First-principles data

Task: estimate the r²SCAN+rVV10 result for bis(acetylacetonato)dicarbonylruthenium adsorbed on a full inhibitor layer of butanethiol (bound by BuSH → C4H9S* + ½ H2; 5.7 per nm²), less one molecule per cell, on bare ruthenium(0001) (in-plane cell area 1.57 nm²) (remark: not checked against measurements).
Answer: molecular ΔE_ads (negative for binding) -0.77 eV

Task: estimate the r²SCAN+rVV10 result for the reaction OH* + BuSH → SBu* + H2O (BuSH = butanethiol) on amorphous HfO2 with 6.7 OH per nm² (1.19 nm² cell) (remark: this method missed its lab check on barriers; one patch of a glass that a learned potential made).
Answer: activation barrier from the adsorbed state 0.59 eV and apparent activation energy relative to the separated reactants -0.52 eV

Q: What does RPBE//r²SCAN+rVV10 give for the reaction C4H3S* + H2O → thiophene + OH* at a full inhibitor layer of thiophene (bound by thiophene → C4H3S* + ½ H2; 4.7 per nm²) on bare copper(111) (in-plane cell area 1.48 nm²) (remark: r2SCAN+rVV10 missed its lab check on layers' densities and losses; a higher saddle may lie on the way; the reference surface relaxed to a lower form; the surface rearranged as it relaxed)?
A: The apparent activation energy relative to the separated reactants is 1.40 eV.

Task: estimate the transition-state theory on r²SCAN+rVV10 result for the reaction C8H18O3P* + H2 → OctPO3H2 + H* at a full inhibitor layer of octylphosphonic acid (bound by OctPO3H2 → PC8H18O3* + ½ H2; 5.0 per nm²) on clean TiN(100) (1.78 nm² surface unit cell, gas-phase pressure of 10 Pa) (remark: this method missed its lab check on layers' densities and losses; the saddle may be that of another motion).
Answer: log10 of the net rate per site in s⁻¹ at 150 °C, ignoring competing reactions -40.6, log10 of the net rate per site in s⁻¹ at 250 °C, ignoring competing reactions -30.4, log10 of the net rate per site in s⁻¹ at 350 °C, ignoring competing reactions -23.5 and log10 of the net rate per site in s⁻¹ at 450 °C, ignoring competing reactions -18.5

Task: estimate the r²SCAN+rVV10 result for the reaction Hf(NMe2)4 → C8H23HfN4* + H* (by C-H scission; Hf(NMe2)4 = tetrakis(dimethylamido)hafnium) at a full inhibitor layer of pentanenitrile (bound by BuCN → C5H8N* + ½ H2; 2.7 per nm²), less one molecule per cell, on bare tungsten(110) (in-plane cell area 1.48 nm²) (remark: not checked against measurements; other bonds change too).
Answer: reaction energy with the products still adsorbed, referenced to the separated reactants -1.99 eV

Task: estimate the transition-state theory on optB88-vdW//r²SCAN+rVV10 result for the reaction Ru(PhEt)(Et-chd) → Ru(PhEt)* + Et-chd (Ru(PhEt)(Et-chd) = (1-ethyl-1,4-cyclohexadiene)(ethylbenzene)ruthenium) on amorphous Al2O3 film surface with an areal OH density of 7.2/nm² (1.11 nm² surface unit cell, gas-phase pressure of 10 Pa) (remark: r2SCAN+rVV10 missed its lab check on sticking probabilities; a lower path may exist; an upper limit; from a constrained structure, not a true saddle; one patch of a glass that a learned potential made; the slab has a lower form; with estimated vibrations).
Answer: log10 of the net rate per site in s⁻¹ at 150 °C, ignoring competing reactions -17.0, log10 of the net rate per site in s⁻¹ at 250 °C, ignoring competing reactions -13.2, log10 of the net rate per site in s⁻¹ at 350 °C, ignoring competing reactions -11.5 and log10 of the net rate per site in s⁻¹ at 450 °C, ignoring competing reactions -10.2

Q: What does transition-state theory on r²SCAN+rVV10 give for bis(N,N'-diisopropylacetamidinato)manganese adsorbed on a full inhibitor layer of (dimethylamino)trimethylsilane (bound by SiMe3(NMe2) + H* → SiC3H9* + C2H7N; 2.8 per nm²) on amorphous SiO2 film surface with an areal OH density of 4.1/nm² (1.45 nm² surface unit cell, gas-phase pressure of 10 Pa) (remark: not checked against measurements; one patch of a glass that a learned potential made; the slab has a lower form; with estimated vibrations)?
A: The log10(equilibrium coverage) of the molecularly adsorbed species at 250 °C, as a fraction of sites and with reactions neglected is -8.7.